- N2 adsorbed on the Al-terminated RuAl(100) surface: rev-vdW-DF2 (remark: this method missed its lab check on binding energies) ΔG_ads (harmonic approximation, 200 °C, 10 Pa) 0.53 eV, ΔG_ads (harmonic approximation, 300 °C, 10 Pa) 0.79 eV, ΔG_ads (harmonic approximation, 400 °C, 10 Pa) 1.04 eV
- one Re atom on free-standing pristine monolayer 1H-MoSe2, at the transition state for passing through: r2SCAN+rVV10 distance from the sheet's mid-plane 2.28 Å, net atomic charge of Re from Bader analysis 0.40 e, Re magnetic moment (Hirshfeld) 1.88 μB, total magnetisation 3 μB, d_min(Re–Se) 2.32 Å, d_min(Re–Mo) 2.45 Å